Calculated properties

1. PdPt3In4 intermetallic (Im-3m, cubic), +1.5% [110] uniaxial strain: HSE computed VBM–CBM gap 0.00 eV
2. Fe2Ni intermetallic (P-3m1, trigonal): PBEsol+SOC total magnetic moment per atom 1.97 μ_B/atom
3. NbS2 (niobium disulphide) (P-6m2, hexagonal), at 4 GPa: GFN1-xTB (tight binding) (remark: doubtful: it relaxed to a cell whose proportions differ from the given one's by over 8%) average volume per atom 16.3 A^3/atom
4. ErZrCo2 intermetallic (Fm-3m, cubic), under biaxial strain of +3% in the (110) plane: PBEsol+U (remark: doubtful: the cells may be in different spin or electronic states, so their differences needn't come from the stated change) average DOS within approximately ±0.2 eV of the Fermi level 0.733 states/eV per atom, mean carrier speed at the Fermi energy 3.683 10⁵ m/s, spin polarization near the Fermi level 3.59 %, highest spin magnetic moment among all atomic sites 2.921 μ_B
5. GaAl4As5 (gallium aluminum arsenide) (I-4m2, tetragonal): r²SCAN longitudinal sound speed in the polycrystalline material 5.823 km/s, isotropic aggregate VS 3.361 km/s, θD from elastic constants 391.6 K
6. V6Pb2O (vanadium lead oxide) (P-3m1, trigonal): GGA-PBEsol heat of formation -0.32 eV atom⁻¹
7. K2SrZn2S4 (C2/m): HSE computed VBM–CBM gap 3.29 eV
8. Y3Te2S2 (C2/m, monoclinic): N12 computed VBM–CBM gap 0.00 eV
9. KNa4Cl5 (potassium sodium chloride) (Immm, orthorhombic): r²SCAN computed minimum direct energy gap 5.779 eV
10. HgCdSSe (Cm, monoclinic): GGA-PBEsol average volume per atom 26.8 A^3/atom
11. As4SeS (P-3m1, trigonal): HSE (remark: doubtful: it includes the strain energy of another functional's geometry) heat of formation 0.04 eV atom⁻¹
12. CoNiFe6 (Cmmm), +4.5% shear strain between [010] and [100]: GGA-PBEsol average DOS within approximately ±0.2 eV of the Fermi level 0.992 states/eV per atom, spin polarization near the Fermi level -7.14 %, highest spin magnetic moment among all atomic sites 2.441 μ_B, strain energy per atom 9.528 meV atom⁻¹, shear stress 6.368 GPa
13. Ti6MnCo (I4/mmm), at 6 GPa: SevenNet-0 (machine-learned potential) average volume per atom 14.8 A^3/atom
14. Hf2FeIr2CoGa2 (P-4m2, tetragonal): GGA-PBEsol computed VBM–CBM gap 0.00 eV
15. Mn2Ru3Pt2Ni3 intermetallic (P4/mmm, tetragonal): PET-OMat-S (machine-learned potential) average volume per atom 13.3 A^3/atom
16. Ti4MnMoNi2 intermetallic (P4/mmm, tetragonal): GGA-PBEsol c33 297.0 GPa, c44 38.98 GPa, Poisson's ratio (Hill) 0.360, longitudinal sound speed in the polycrystalline material 6.030 km/s, isotropic aggregate VS 2.818 km/s, θD from elastic constants 396.1 K